{"compound": "the reaction O2* → 2 O* on Rh(111) precovered with 9.9 CO per nm²", "system": "1.01 nm² cell", "method": "harmonic transition-state theory on RPBE//rev-vdW-DF2", "remark": "the reactant is unbound in this method, so this means little", "log10 kf(200 °C) in s⁻¹": 10.8, "log10 kf(300 °C) in s⁻¹": 11.2, "log10 kf(400 °C) in s⁻¹": 11.4}